Simulation summary

With r2SCAN with HSE06's shift, we obtain for a-SiC:H (43 at.% Si, 36 at.% C and 21 at.% H, mass density 2.448 g cm⁻³) (remark: a learned potential made the glass; this method failed a lab check: refractive index) a n (λ = 633 nm) of 2.674.